HSE06 hybrid DFT predicts that orthorhombic LaYbSe2S (Cmc2_1) (+0.75% uniaxial strain along [010]) has a longest Se bond length in the first coordination shell of 2.954 angstrom and an average transverse strain of -0.238 %.
r2SCAN+rVV10 gives cubic LiZrPdIn (P-43m) a DOS within ~0.4 eV of E_F of 0.291 states/eV per atom.